r2SCAN+rVV10//rev-vdW-DF2 gives the reaction RuO(Cp)* → RuO* + (Cp)* on Ru(0001) (remark: the same calculation in rev-vdW-DF2 missed its lab check; only an estimate, as no saddle converged) a transition-state energy relative to the adsorbed reactant of 0.89 eV.